First-principles data

| Compound | System | Method | Remark | Result |
|---|---|---|---|---|
| reaction NiCp(NO)* → Ni(Cp)* + NO* on Ni-terminated δ-Ni2Si(100) (axes b < a < c) precovered with 13.4 Si per nm² | simulation cell of 1.05 nm² in the surface plane | rev-vdW-DF2 | this method missed its lab check on clean surfaces' barriers | transition-state energy relative to the gas-phase reactant -2.15 eV |
| RhF₆* → RhF₅* + F* on Rh(111) precovered with 15.9 Zn/nm² | simulation cell of 1.01 nm² in the surface plane | optB88-vdW//rev-vdW-DF2 | the same calculation in rev-vdW-DF2 missed its lab check on clean surfaces' barriers; further bonds break past the saddle | transition-state energy relative to the gas-phase reactant -5.28 eV |
| cleavage reaction N₂H₄(a) → 2 NH₂(a) on the CH₂CHCH₂-covered Mo(321) facet (2.7 CH₂CHCH₂ per square nanometre) | simulation cell of 1.11 nm² in the surface plane | RPBE//rev-vdW-DF2 | any barrier to entering the layer is left out | transition-state energy relative to the gas-phase reactant -0.12 eV |
| surface reaction Ir(CH₂CHCH₂)(CO)₃_ads → Ir(CH₂CHCH)(CO)₃_ads + H_ads on Ir(211) with 2.2 × 10¹⁴ cm⁻² of preadsorbed CH₂CHCH₂ | simulation cell of 1.82 nm² in the surface plane | rev-vdW-DF2 | this method missed its lab check on clean surfaces' barriers | transition-state energy relative to the gas-phase reactant -2.84 eV |
| reaction Sc(Me-amd)Cp2* → Sc(cyclo[CCHCHCHCH])(Me-amd)(Cp)* + H* on Al/Sc-terminated Al3Sc(111) precovered with 2.0 (Cp) per nm² | 2.03 nm² cell, Me-amd: N,N'-dimethylacetamidinate | optB88-vdW//rev-vdW-DF2 | the same calculation in rev-vdW-DF2 missed its lab check on clean surfaces' barriers; any barrier to entering the layer is left out | transition-state energy relative to the gas-phase reactant -0.05 eV |
| H transfer to the surface (AlH(CH₃)₂* → Al(CH₃)₂* + H*) on the Al-terminated RuAl(100) slab with a preadsorbed O layer of 16.7 atoms nm⁻² | simulation cell of 1.07 nm² in the surface plane | RPBE//rev-vdW-DF2 | the layer has a lower arrangement that the search missed; the surface itself rearranges; the layer rearranges into a lower form than its reference; only an estimate, as no saddle converged | transition-state energy relative to the gas-phase reactant -1.19 eV |
| reaction NiCp2* → Ni(Cp)* + (Cp)* on Ni/Si-terminated NiSi(111) precovered with 7.8 Ni per nm² | simulation cell of 1.54 nm² in the surface plane | rev-vdW-DF2 | this method missed its lab check on clean surfaces' barriers | transition-state energy relative to the gas-phase reactant -3.28 eV |
| the reaction AlI3* → AlI2* + I* on Al-terminated Al3Ti(110) precovered with 3.6 N(CH3)2 per nm² | 1.4 nm² cell | RPBE//rev-vdW-DF2 | the barrier may be too high, as the path starts above the reactants' lowest state; the saddle has no imaginary mode on a rigid slab; the layer rearranges into a higher form than its reference, and a lower one may exist | transition-state energy relative to the gas-phase reactant 1.73 eV; transition-state destabilisation relative to the clean surface, both energies referenced to the gas (positive = less stable) 3.08 eV |